| Compound | System | Functional | Mean distance to the nearest neighbour [Å] | Distance between the film's outermost nuclei [Å] | Shortest distance between two atoms [Å] |
|---|---|---|---|---|---|
| L12 Co3Ti | (111) surface plane, 8.2 Å thick | PBEsol | 2.452 | 6.140 | 2.439 |